Relaxed structures from a DFT study of perovskite SrHfO3 with 1 Zn for Hf and 1 O vacancy in 8 formula units; lowest arrangement found, stress-free

They can include metastable forms, forms that only their symmetry keeps from distorting, and reference structures, such as a clean host or a free molecule. Many lattices were held, and may come from another functional. Learned potentials proposed many of the starting structures, and made any amorphous part.

A crystal, started in the perovskite structure (7 Hf, 23 O, 8 Sr and 1 Zn atoms), relaxed in PBEsol with the lattice free:
39
Lattice="8.1328 0.0051 -0.0217 0.0051 8.1174 -0.0093 -0.0216 -0.0093 8.1217" pbc="T T T"
Sr 4.075 4.142 0.15
Sr 8.03 4.161 0.051
O 1.825 4.093 1.638
O 5.748 0.039 1.738
O 0.072 1.686 1.775
O 0.056 6.463 1.802
Hf 2.092 2.091 2.006
Hf 6.165 2.058 1.999
Hf 2.097 6.11 2.009
Hf 6.156 6.136 1.997
O 4.131 2.433 2.221
O 4.139 5.784 2.198
O 2.367 0.055 2.338
O 6.524 4.102 2.257
Sr 0.121 8.081 3.861
O 6.39 1.687 4.032
O 1.91 5.756 4.029
O 6.36 6.492 4.016
Sr 4.254 8.094 3.993
O 1.892 2.523 4.061
Sr 4.017 4.172 4.077
Sr 0.002 4.189 4.191
O 5.963 4.104 5.631
O 1.721 0.067 5.777
O 4.079 1.991 5.82
O 4.108 6.292 5.851
Hf 2.034 1.916 6.015
Zn 2.061 6.228 6.022
Hf 6.16 2.105 6.057
Hf 6.15 6.115 6.054
O 0.092 2.508 6.29
O 0.048 5.812 6.301
O 6.306 0.065 6.441
Sr 4.127 8.047 7.95
O 2.346 1.9 8.047
Sr 0.191 7.999 7.985
O 5.939 2.454 8.086
O 5.932 5.788 8.095
O 2.306 6.331 8.088

A crystal, started in the perovskite structure (7 Hf, 23 O, 8 Sr and 1 Zn atoms), relaxed in r2SCAN+rVV10 with the lattice free:
39
Lattice="8.1433 0.0037 -0.0097 0.0037 8.1168 -0.0054 -0.0097 -0.0054 8.1299" pbc="T T T"
Sr 4.082 4.15 0.116
Sr 8.059 4.159 0.058
O 5.776 0.04 1.735
O 1.816 4.095 1.684
O 0.072 1.702 1.786
O 0.055 6.457 1.834
Hf 2.097 2.094 2.013
Hf 6.172 2.057 2.008
Hf 2.099 6.11 2.019
Hf 6.164 6.138 2.009
O 4.136 2.417 2.222
O 4.143 5.804 2.184
O 2.37 0.057 2.315
O 6.511 4.103 2.272
Sr 0.123 8.077 3.902
O 6.391 1.695 4.045
O 1.938 5.778 4.043
O 6.342 6.488 4.031
Sr 4.236 8.088 4.02
O 1.906 2.505 4.07
Sr 4.053 4.173 4.078
Sr 0.018 4.189 4.168
O 6.002 4.104 5.655
O 1.789 0.069 5.799
O 4.093 2.03 5.845
O 4.12 6.247 5.9
Hf 2.052 1.925 6.027
Zn 2.071 6.217 6.04
Hf 6.177 2.107 6.07
Hf 6.169 6.113 6.07
O 0.102 2.483 6.29
O 0.059 5.831 6.28
O 6.31 0.065 6.438
Sr 0.178 8.012 8.011
Sr 4.125 8.047 7.983
O 2.35 1.94 8.06
O 5.966 2.447 8.101
O 5.981 5.798 8.113
O 2.29 6.305 8.101

A crystal, started in the perovskite structure (7 Hf, 23 O, 8 Sr and 1 Zn atoms), relaxed in LDA with the lattice free:
39
Lattice="8.061 0.0044 -0.0221 0.0044 8.0417 -0.01 -0.0221 -0.01 8.0487" pbc="T T T"
Sr 4.024 4.105 0.149
Sr 7.951 4.125 0.056
O 1.796 4.054 1.617
O 5.673 0.037 1.718
O 0.071 1.65 1.742
O 0.054 6.415 1.775
Hf 6.11 2.038 1.98
Hf 2.074 2.07 1.989
Hf 2.078 6.053 1.991
Hf 6.099 6.078 1.978
O 4.095 2.424 2.216
O 6.485 4.062 2.242
O 4.1 5.71 2.184
O 2.356 0.053 2.324
Sr 0.131 8.003 3.819
O 6.35 1.653 3.996
O 1.864 2.507 4.023
O 1.886 5.702 3.999
O 6.31 6.447 3.98
Sr 4.224 8.024 3.955
Sr 3.967 4.134 4.052
Sr -0.001 4.151 4.161
O 5.911 4.065 5.56
O 1.704 0.059 5.728
O 4.045 1.967 5.749
O 4.065 6.233 5.79
Hf 2.016 1.899 5.961
Hf 6.109 2.084 6.002
Hf 6.095 6.057 5.998
Zn 2.041 6.168 5.968
O 0.092 2.493 6.246
O 0.052 5.756 6.25
O 6.248 0.063 6.401
Sr 0.198 7.924 7.903
Sr 4.09 7.974 7.866
O 2.347 1.88 7.975
O 5.872 2.444 8.013
O 5.869 5.718 8.02
O 2.292 6.269 8.007
